Calculated properties

a Si dangling bond (backed by three N) with added F near the interface of Si3N4 on the polar faces of GaN, 1.0 Å into the amorphous Si3N4 from interface 2, the N face, (000-1), of GaN against Si3N4; TASK (remark: one site in one model; one charge is only metastable; the glass itself may hold the carrier; a lower structure may be missing; the carrier is trapped on other atoms nearby; the same calculation in HSE06 missed its lab check); ε(+1/0) − E_VBM, GaN 0.01 eV
V_Ga near the interface of SiO2 on polar GaN surfaces, GaN (0001) Ga-face against SiO2, interface 1, 6.0 Å into GaN, site bonded to 4 N; DFT (r2SCAN) (remark: one site in one model; not converged with the cell's size; an unsure charge correction; the same calculation in HSE06 missed its lab check); ε(-1/-2) − E_VBM, GaN 1.33 eV; ε(-2/-3) − E_VBM, GaN 1.70 eV